According to r²SCAN0, Sc₂InAlO₆ in R3 (ordering with R3 symmetry, 77% of pairs unlike) (remark: doubtful: it includes the strain energy of another functional's geometry) has an energy relative to the R3 order with 54% unlike pairs of 5.163 meV/atom.
At the LDA level, ScInGa₂O₆ in R3 (ordering with R3 symmetry, 50% of pairs unlike) (remark: doubtful: it includes the strain energy of another functional's geometry) shows an energy relative to the R3 order with 54% unlike pairs of 1.372 meV/atom.
According to PET-OMAD-S (machine-learned potential), InGa₂AlO₆ in R3 (ordering with R3 symmetry, 23% of pairs unlike) has an energy relative to the R3 order with 54% unlike pairs of 2.850 meV/atom.